Calculated properties

O2 as a molecular interstitial in a low-density model of amorphous InGaZnO4 at 5.53 g/cm³, site bordering a void, geometry at charge 0: spin-triplet O2, both O atoms without metal bonds
functional: HSE06 (relaxed in HSE06)
remark: a learned potential made the glass; not checked against measurements, and a related check on crystals missed; one site in one model
charge-state transition level (-/0) under the CBM: 0.53 eV